1. V_O complex with 2 N replacing 2 neighboring O, near the a-SiO₂/a-InGaZnO₄ interface, d_int = 1.6 Å (in a-SiO₂, from interface #1): HSE06 (remark: one site in one model; shallow levels aren't counted; includes a wider rearrangement of the stack; a more oxidized form may be more stable) stable charge with the Fermi level at the VBM of amorphous InGaZnO4 6 e, stable charge with the Fermi level at the CBM of amorphous InGaZnO4 0.00 e